First-principles data

- (0 0 1)-oriented PtSbTe surface (P2₁3), 9.8 Å thick: r2SCAN work function 4.61 eV
- (1 1 0)-oriented Y₃RhNi surface (P2₁/m), 13.7 Å thick: HSE06 work function 2.81 eV